Computed values

kesterite Cu2ZnGeS4 (I-4), substitutional Cd on the Ge site (Cd_Ge), 1 out of 4 | DFT (r2SCAN) | ΔE$_{sub}$ 0.5 eV